DFT results

| formula | symmetry | theory | plasma frequency [eV] | rms Fermi velocity [×10⁵ m/s] | resistivity times mean free path [×10⁻¹⁶ Ω m²] | lowest plasma frequency [eV] | highest plasma frequency [eV] | resistivity times mean free path along best axis [×10⁻¹⁶ Ω m²] |
|---|---|---|---|---|---|---|---|---|
| monoclinic SrLa5As6 | C2/m | r2SCAN+rVV10 | 2.41 | 3.29 | 31.0 | 2.35 | 2.52 | 28.0 |
| monoclinic La6IrS5 | C2/m | r2SCAN+rVV10 | 1.97 | 2.50 | 33.5 | 1.86 | 2.16 | 28.6 |
| Sc5TaIr6 | Immm | r2SCAN | 4.55 | 6.48 | 16.1 | 2.22 | 7.15 | 6.85 |
| Mg5Pd6Al | Immm | r2SCAN | 6.92 | 8.70 | 9.29 | 6.56 | 7.30 | 8.54 |
| orthorhombic V5In | Cmmm | r2SCAN | 2.33 | 2.31 | 21.9 | 1.88 | 2.92 | 14.2 |
| monoclinic Rh2Cu5 | C2/c | r2SCAN | 2.88 | 2.20 | 14.4 | 2.45 | 3.15 | 12.5 |
| Y3Mg3CuAuGa | P-6 | r2SCAN | 3.38 | 4.06 | 19.5 | 1.98 | 5.15 | 8.19 |
| orthorhombic La4GaNTe | Cmcm | r2SCAN+rVV10 | 2.12 | 2.62 | 32.0 | 1.65 | 2.33 | 26.1 |
| RhAl5 | Pmma | r2SCAN | 5.71 | 9.59 | 15.1 | 4.71 | 6.64 | 11.6 |
| tetragonal La2Pt3Ge4Si | P-4m2 | r2SCAN | 3.70 | 5.39 | 20.7 | 2.72 | 4.10 | 17.5 |
| orthorhombic La3Cu2Sn2 | Immm | r2SCAN | 1.96 | 2.70 | 36.1 | 1.39 | 2.42 | 25.2 |
| CoRuTe4 | P21/c | r2SCAN | 1.90 | 3.08 | 45.2 | 1.54 | 2.14 | 37.1 |